r2SCAN gives LaMg3Ag2 (C2/m) a La 5d orbital occupancy per atom of 2.4, a barycentre of the filled part of the La 5d band referenced to the Fermi energy of -1.45 eV, a La 4f orbital occupancy per atom of 0.1, a barycentre of the filled part of the La 4f band referenced to the Fermi energy of -1.29 eV, an Ag 4d orbital occupancy per atom of 9.8 and a barycentre of the filled part of the Ag 4d band referenced to the Fermi energy of -5.22 eV. r²SCAN+rVV10 predicts that C18H28Br2O2 (P-1) has a ⟨q_Bader⟩(C) of 0.12 e, a ⟨q_Bader⟩(H) of 0.01 e, a ⟨q_Bader⟩(O) of -1.16 e and a ⟨q_Bader⟩(Br) of -0.06 e. r2SCAN gives AgBiO(AsO4) (C2/c) an unscreened plasma frequency of 1.30 eV, a Fermi velocity vF (rms) of 2.52 ×10⁵ m/s, a ρ0λ product of 88.7 ×10⁻¹⁶ Ω m², a minimum unscreened plasma frequency of 0.43 eV, a largest principal value of ωp of 2.12 eV and a resistivity–mean free path product along the best axis of 35.6 ×10⁻¹⁶ Ω m². r2SCAN predicts that TlHgGaF6 (P312) has a main component Vzz of the EFG tensor at Tl of -3.02 ×10²¹ V/m², an EFG asymmetry parameter η at the Tl site of 0.00, a main component Vzz of the EFG tensor at Ga of 0.59 ×10²¹ V/m², an EFG asymmetry parameter η at the Ga site of 0.00, an absolute value of the nuclear quadrupole coupling constant of gallium of 2.43 MHz and a highest pure quadrupole resonance frequency of gallium of 1.22 MHz.